First-principles data

Q: What does MACE-MPA-0 (machine-learned potential) give for ZnGa2GeO6 (P-6m2)?
A: The cell volume per atom is 11.4 Å³ per atom.